We ran r2SCAN on Li4ZrF8 in Pnma and found that its b-axis hole mass mh,b is 1.5 m0, its hole effective mass along [100] is 22 m0 and its effective hole mass along the crystallographic c axis is 44 m0.
When Cs2CaMgSb2 in P-4m2 is calculated with r2SCAN+rVV10, the hole effective mass in the ab plane is 1.2 m0 and the effective hole mass along the crystallographic c axis is 4.6 m0.
When 4H-SrMnO3 in P63/mmc is calculated with r2SCAN+U, the hole effective mass in the ab plane is 1.4 m0 and the effective hole mass along the crystallographic c axis is 2.7 m0.
When K4MgH6 in P4/mnc is calculated with r2SCAN, the hole effective mass in the ab plane is 8.1 m0 and the effective hole mass along the crystallographic c axis is 1.8 m0.
We ran r2SCAN on NaSr3IrO6 in R-3c and found that its hole effective mass in the ab plane is 6.7 m0 and its effective hole mass along the crystallographic c axis is 20 m0.
When Na9GdSi4S12 in C2 is calculated with r2SCAN, the effective hole mass 15° away from the [101] direction is 2.3 m0, the b-axis hole mass mh,b is 6.1 m0 and the effective hole mass 26° away from the [10−1] direction is 8.7 m0.
When Cu2SiO3 in Imm2 is calculated with r2SCAN, the effective hole mass along the crystallographic c axis is 4.9 m0, the hole effective mass along [100] is 5.1 m0 and the b-axis hole mass mh,b is 5.3 m0.
We ran r2SCAN+rVV10 on C13H17N3O4 in P-1 and found that its effective hole mass 14° away from the [101] direction is 2.9 m0 and its hole effective mass along [10−1] is 14 m0.
We ran r2SCAN on TlSn(SO4)2 in R-3 and found that its hole effective mass in the ab plane is 21 m0.
When Ge4As2Te7 in R-3m is calculated with r2SCAN+rVV10, the hole effective mass in the ab plane is 0.087 m0 and the effective hole mass along the crystallographic c axis is 3.7 m0.
When Sr2MnAs2 in Cmc21 is calculated with r2SCAN+rVV10, the b-axis hole mass mh,b is 1.5 m0, the effective hole mass along the crystallographic c axis is 1.8 m0 and the hole effective mass along [100] is 2.6 m0.
We ran r2SCAN+rVV10 on C8H12O8Si in P-42_1c and found that its hole effective mass in the ab plane is 18 m0 and its effective hole mass along the crystallographic c axis is 3.5 m0.
We ran r2SCAN on K3NbF8 in P6_3mc and found that its effective hole mass along the crystallographic c axis is 1.6 m0.
When CmIBr2 in C2/m is calculated with r2SCAN+rVV10, the effective hole mass 3° away from the [101] direction is 0.53 m0, the b-axis hole mass mh,b is 2.2 m0 and the hole effective mass along [10−1] is 4.8 m0.
When CsCd(SCN)3 in P2_1/c is calculated with r2SCAN, the effective mass of holes at 2° to the a-axis is 6.5 m0, the b-axis hole mass mh,b is 9.7 m0 and the effective mass of holes at 2° to the ab-plane normal is 16 m0.
We ran r2SCAN on KBa2Ga2F11 in I4/mmm and found that its hole effective mass in the ab plane is 8.6 m0.
We ran r2SCAN on AuGe(PO4)2 in C2/m and found that its effective hole mass 9° away from the [101] direction is 2.1 m0, its b-axis hole mass mh,b is 4.8 m0 and its effective hole mass 2° away from the [10−1] direction is 5.4 m0.
We ran r2SCAN+rVV10 on CaGe5Br12 in C2/m and found that its effective mass of holes at 13° to the a-axis is 1.8 m0, its b-axis hole mass mh,b is 2.2 m0 and its effective mass of holes at 13° to the ab-plane normal is 2.9 m0.
We ran r2SCAN on AcSnF7 in P2_1 and found that its b-axis hole mass mh,b is 5.2 m0.
When Ca10(PO4)6Se in P-3 is calculated with r2SCAN, the hole effective mass in the ab plane is 11 m0.
When MgFeVMo3O14 in P2_1 is calculated with r2SCAN+U, the effective hole mass 10° away from the [10−1] direction is 17 m0, the b-axis hole mass mh,b is 25 m0 and the effective hole mass 8° away from the [101] direction is 38 m0.
We ran r2SCAN+rVV10 on C22H22N4 in P-1 and found that its mh* (18° from a*) is 4.6 m0, its effective mass of holes at 20° to the ab-plane normal is 9.5 m0 and its mh* (17° from b) is 39 m0.
We ran r2SCAN+rVV10 on SnGeTe2 in R3m and found that its hole effective mass in the ab plane is 0.30 m0 and its effective hole mass along the crystallographic c axis is 0.75 m0.
When Sr3Lu2O5Br2 in I4/mmm is calculated with r2SCAN, the hole effective mass in the ab plane is 1.2 m0.